{"formula": "CaLaCuSe2S", "sg": "Cmcm", "xc": "r2SCAN with spin–orbit coupling", "undoped conductivity over relaxation time (a, 900 K) [×10¹⁸ per Ω m s]": 0.0023, "undoped conductivity over relaxation time (b, 900 K) [×10¹⁸ per Ω m s]": 0.0011, "undoped conductivity over relaxation time (c, 900 K) [×10¹⁸ per Ω m s]": 0.00085}
{"formula": "BaPd(SO4)2", "sg": "C2/m", "xc": "r2SCAN with spin–orbit coupling", "remark": "The undoped crystal's own electrons and holes change the coefficient by 10 μV/K or more up to 10¹⁸ per cm³ at 900 K, and the second set's often at heavier doping and lower temperature too. Those values hang on the gap, and on giving electrons and holes the same relaxation time. r2SCAN usually makes a gap too narrow. HSE06 gives these bands a gap of 3.32 eV; The holes are so heavy that they may hop rather than move in bands, which the calculation assumes", "undoped conductivity over relaxation time (best conducting, 900 K) [×10¹⁸ per Ω m s]": 0.0031, "undoped conductivity over relaxation time (second, 900 K) [×10¹⁸ per Ω m s]": 2.3e-05, "undoped conductivity over relaxation time (third, 900 K) [×10¹⁸ per Ω m s]": 4.3e-06}
{"formula": "IrS2", "sg": "Pnma", "xc": "r2SCAN with spin–orbit coupling", "remark": "The undoped crystal's own electrons and holes change the coefficient by 10 μV/K or more up to 10¹⁸ per cm³ at 600 K and up to 10²⁰ at 900 K, and the second set's often at heavier doping and lower temperature too. Those values hang on the gap, and on giving electrons and holes the same relaxation time. r2SCAN usually makes a gap too narrow. HSE06 gives these bands a gap of 1.11 eV", "undoped conductivity over relaxation time (300 K) [×10¹⁸ per Ω m s]": 2.5e-05, "undoped conductivity over relaxation time (600 K) [×10¹⁸ per Ω m s]": 0.026, "undoped conductivity over relaxation time (900 K) [×10¹⁸ per Ω m s]": 0.32}
{"formula": "Ba2LaAg5Se6", "sg": "C2/m", "xc": "HSE06 with spin–orbit coupling", "undoped conductivity over relaxation time (900 K) [×10¹⁸ per Ω m s]": 3.1e-05}
{"formula": "Bi3InS6", "sg": "Cmc21", "xc": "r2SCAN with spin–orbit coupling", "remark": "The undoped crystal's own electrons and holes change the coefficient by 10 μV/K or more up to 10¹⁸ per cm³ at 900 K, and the second set's often at heavier doping and lower temperature too. Those values hang on the gap, and on giving electrons and holes the same relaxation time. r2SCAN usually makes a gap too narrow. HSE06 gives these bands a gap of 1.46 eV", "undoped conductivity over relaxation time (600 K) [×10¹⁸ per Ω m s]": 0.00016, "undoped conductivity over relaxation time (900 K) [×10¹⁸ per Ω m s]": 0.011}
{"formula": "Ba5As2OS", "sg": "Cmc21", "xc": "r2SCAN with spin–orbit coupling", "remark": "The undoped crystal's own electrons and holes change the coefficient by 10 μV/K or more up to 10¹⁸ per cm³ at 900 K, and the second set's often at heavier doping and lower temperature too. Those values hang on the gap, and on giving electrons and holes the same relaxation time. r2SCAN usually makes a gap too narrow. HSE06 gives these bands a gap of 1.12 eV", "undoped conductivity over relaxation time (600 K) [×10¹⁸ per Ω m s]": 0.0015, "undoped conductivity over relaxation time (900 K) [×10¹⁸ per Ω m s]": 0.036}
{"formula": "Cd4BeSe5", "sg": "I-4", "xc": "r2SCAN with spin–orbit coupling", "undoped conductivity over relaxation time (900 K) [×10¹⁸ per Ω m s]": 0.00087}
{"formula": "HgZn2S3", "sg": "Fdd2", "xc": "r2SCAN with spin–orbit coupling", "undoped conductivity over relaxation time (a, 900 K) [×10¹⁸ per Ω m s]": 0.00094, "undoped conductivity over relaxation time (b, 900 K) [×10¹⁸ per Ω m s]": 0.00082, "undoped conductivity over relaxation time (c, 900 K) [×10¹⁸ per Ω m s]": 0.00086}
{"formula": "wurtz-stannite Ag2CdSiS4", "xc": "r2SCAN with spin–orbit coupling", "undoped conductivity over relaxation time (900 K) [×10¹⁸ per Ω m s]": 0.00046}
{"formula": "ErHCl", "sg": "R-3m", "xc": "HSE06", "undoped conductivity over relaxation time (300 K) [×10¹⁸ per Ω m s]": 49, "undoped conductivity over relaxation time (600 K) [×10¹⁸ per Ω m s]": 50, "undoped conductivity over relaxation time (900 K) [×10¹⁸ per Ω m s]": 52}
{"formula": "YAlSi", "sg": "Cmcm", "xc": "r2SCAN with spin–orbit coupling", "remark": "The undoped crystal's own electrons and holes change the coefficient by 10 μV/K or more up to 10²¹ per cm³ at 300 K, up to 10²¹ at 600 K and up to 10²¹ at 900 K, and the second set's often at heavier doping and lower temperature too. Those values hang on the overlap, and on giving electrons and holes the same relaxation time. r2SCAN can close a real gap", "undoped conductivity over relaxation time (c, 300 K) [×10¹⁸ per Ω m s]": 400, "undoped conductivity over relaxation time (c, 600 K) [×10¹⁸ per Ω m s]": 400, "undoped conductivity over relaxation time (c, 900 K) [×10¹⁸ per Ω m s]": 400}
{"formula": "TiRuIrIn", "sg": "F-43m", "xc": "r2SCAN with spin–orbit coupling", "remark": "The undoped crystal's own electrons and holes change the coefficient by 10 μV/K or more up to 10²⁰ per cm³ at 300 K, up to 10²⁰ at 600 K and up to 10²⁰ at 900 K, and the second set's often at heavier doping and lower temperature too. Those values, of which some even have their sign reversed, hang on the overlap, and on giving electrons and holes the same relaxation time. HSE06 gives these bands a gap of 0.26 eV", "undoped conductivity over relaxation time (300 K) [×10¹⁸ per Ω m s]": 16, "undoped conductivity over relaxation time (600 K) [×10¹⁸ per Ω m s]": 24, "undoped conductivity over relaxation time (900 K) [×10¹⁸ per Ω m s]": 33}
{"formula": "HgO", "sg": "P3221", "xc": "r2SCAN with spin–orbit coupling", "undoped conductivity over relaxation time (900 K) [×10¹⁸ per Ω m s]": 0.0011}
{"formula": "Cu3PSe4", "sg": "I-42m", "xc": "r2SCAN with spin–orbit coupling", "remark": "The undoped crystal's own electrons and holes change the coefficient by 10 μV/K or more up to 10¹⁸ per cm³ at 300 K, up to 10¹⁹ at 600 K and up to 10²⁰ at 900 K, and the second set's often at heavier doping and lower temperature too. Those values, of which some even have their sign reversed, hang on the gap, and on giving electrons and holes the same relaxation time. r2SCAN usually makes a gap too narrow. HSE06 gives these bands a gap of 0.89 eV", "undoped conductivity over relaxation time (a, 300 K) [×10¹⁸ per Ω m s]": 0.021, "undoped conductivity over relaxation time (a, 600 K) [×10¹⁸ per Ω m s]": 0.70, "undoped conductivity over relaxation time (a, 900 K) [×10¹⁸ per Ω m s]": 3.0, "undoped conductivity over relaxation time (c, 300 K) [×10¹⁸ per Ω m s]": 0.019, "undoped conductivity over relaxation time (c, 600 K) [×10¹⁸ per Ω m s]": 0.62, "undoped conductivity over relaxation time (c, 900 K) [×10¹⁸ per Ω m s]": 2.4}
{"formula": "KSnAs", "sg": "P63mc", "xc": "HSE06 with spin–orbit coupling", "undoped conductivity over relaxation time (600 K) [×10¹⁸ per Ω m s]": 0.00076, "undoped conductivity over relaxation time (900 K) [×10¹⁸ per Ω m s]": 0.025}
{"formula": "monoclinic Cu2SiS3", "sg": "Cc", "xc": "HSE06 with spin–orbit coupling", "undoped conductivity over relaxation time (best conducting, 900 K) [×10¹⁸ per Ω m s]": 0.00037, "undoped conductivity over relaxation time (second, 900 K) [×10¹⁸ per Ω m s]": 7.8e-05, "undoped conductivity over relaxation time (third, 900 K) [×10¹⁸ per Ω m s]": 7.5e-05}